Compound & Space group & Functional & Magnetic moment [Bohr magnetons per atom] \\
\hline
Be$_4$GaNTe$_4$ & #82 & r2SCAN & 0.0 \\